Computed values

LAK on r²SCAN geometries gives an O atom (bonded to 1 Ga and 2 Zn; to 1 In, 1 Ga and 1 Zn without the defect; 2.91 Å from the defect) at an O vacancy holding one H (charge -1; as H on metal; the missing O was bonded to 1 Ga and 2 Zn; nearest metals Ga at 1.8 Å, Zn at 2.1 Å, In at 2.5 Å, Zn at 3.0 Å and Zn at 3.4 Å) in amorphous InGaZnO<sub>4</sub> (remark: such values missed their lab check; a learned potential made the glass; metals trap two of the electrons, and in HSE06 such forms are almost never as stable as charge +1; includes a lasting rearrangement of the glass) a NQCC C_Q for ¹⁷O of 4.87 MHz.